{"compound": "La3Al4Si6", "space_group": "No. 164", "method": "DFT (r2SCAN)", "elastic constant (C11) [GPa]": 131, "elastic constant (C12) [GPa]": 53.7, "elastic constant (C13) [GPa]": 49.9, "elastic constant (C33) [GPa]": 136, "elastic constant (C44) [GPa]": 52.3, "elastic constant (C14) [GPa]": 14.1}
{"compound": "FeCo2NiN", "space_group": "No. 123", "method": "DFT (r2SCAN)", "elastic constant (C11) [GPa]": 435, "elastic constant (C12) [GPa]": 111, "elastic constant (C13) [GPa]": 112, "elastic constant (C33) [GPa]": 396, "elastic constant (C44) [GPa]": 78.5, "elastic constant (C66) [GPa]": 88.1}
{"compound": "TiNiRuZn", "space_group": "No. 47", "method": "DFT (r2SCAN)", "elastic constant (C44) [GPa]": 108, "elastic constant (C55) [GPa]": 125, "elastic constant (C66) [GPa]": 96.5}
{"compound": "Fe12O13", "space_group": "No. 1", "method": "r2SCAN+U", "elastic constant (C11) [GPa]": 266, "elastic constant (C12) [GPa]": 113, "elastic constant (C13) [GPa]": 115, "elastic constant (C22) [GPa]": 241, "elastic constant (C23) [GPa]": 119, "elastic constant (C33) [GPa]": 259}
{"compound": "Nb3O7F", "space_group": "No. 8", "method": "DFT (r2SCAN)", "elastic constant (C44) [GPa]": 58.7, "elastic constant (C55) [GPa]": 59.0, "elastic constant (C66) [GPa]": 108, "elastic constant (C15) [GPa]": -1.9, "elastic constant (C25) [GPa]": 2.5, "elastic constant (C35) [GPa]": -1.0}
{"compound": "Fe2Pd5Pt5", "space_group": "C2/m", "method": "DFT (r2SCAN)", "elastic constant (C44) [GPa]": 105, "elastic constant (C55) [GPa]": 103, "elastic constant (C66) [GPa]": 109, "elastic constant (C15) [GPa]": -1.7, "elastic constant (C25) [GPa]": 2.3, "elastic constant (C35) [GPa]": -0.4}
{"compound": "ordered TiPdIn0.5Al0.5", "space_group": "No. 187", "method": "DFT (r2SCAN)", "elastic constant (C11) [GPa]": 248, "elastic constant (C12) [GPa]": 125, "elastic constant (C13) [GPa]": 80.7, "elastic constant (C33) [GPa]": 185, "elastic constant (C44) [GPa]": 28.5}
{"compound": "Ni2CoSi", "space_group": "P4/mmm", "method": "DFT (r2SCAN)", "elastic constant (C11) [GPa]": 338, "elastic constant (C12) [GPa]": 195, "elastic constant (C13) [GPa]": 155, "elastic constant (C33) [GPa]": 398, "elastic constant (C44) [GPa]": 151, "elastic constant (C66) [GPa]": 180}
{"compound": "Au3InAl", "space_group": "No. 11", "method": "DFT (r2SCAN)", "elastic constant (C44) [GPa]": 15.4, "elastic constant (C55) [GPa]": 10.9, "elastic constant (C66) [GPa]": 15.9, "elastic constant (C15) [GPa]": 2.5, "elastic constant (C25) [GPa]": -8.4, "elastic constant (C35) [GPa]": -9.3}
{"compound": "Ba2Ti6O11N2", "space_group": "No. 8", "method": "DFT (r2SCAN)", "elastic constant (C11) [GPa]": 169, "elastic constant (C12) [GPa]": 111, "elastic constant (C13) [GPa]": 91.4, "elastic constant (C22) [GPa]": 317, "elastic constant (C23) [GPa]": 96.3, "elastic constant (C33) [GPa]": 274}
{"compound": "Cs(NH3)NH2", "space_group": "No. 62", "method": "DFT (r2SCAN)", "remark": "elastically unstable", "elastic constant (C44) [GPa]": 8.7, "elastic constant (C55) [GPa]": 1.9, "elastic constant (C66) [GPa]": -0.5}
{"compound": "C2H4NaO6P", "space_group": "No. 13", "method": "r2SCAN+rVV10", "elastic constant (C46) [GPa]": -1.6}
{"compound": "Ca2AgGaF8", "space_group": "No. 65", "method": "DFT (r2SCAN)", "elastic constant (C44) [GPa]": 13.7, "elastic constant (C55) [GPa]": 9.5, "elastic constant (C66) [GPa]": 8.1}
{"compound": "RbNa2BO3", "space_group": "No. 59", "method": "DFT (r2SCAN)", "elastic constant (C44) [GPa]": 18.0, "elastic constant (C55) [GPa]": 14.2, "elastic constant (C66) [GPa]": 10.0}
{"compound": "Sm10Au3As8O10", "space_group": "No. 87", "method": "DFT (r2SCAN)", "elastic constant (C11) [GPa]": 191, "elastic constant (C12) [GPa]": 65.7, "elastic constant (C13) [GPa]": 42.9, "elastic constant (C33) [GPa]": 157, "elastic constant (C44) [GPa]": 17.6, "elastic constant (C66) [GPa]": 55.4}
{"compound": "AgBiPdS3", "space_group": "No. 19", "method": "DFT (r2SCAN)", "elastic constant (C44) [GPa]": 14.6, "elastic constant (C55) [GPa]": 16.1, "elastic constant (C66) [GPa]": 21.3}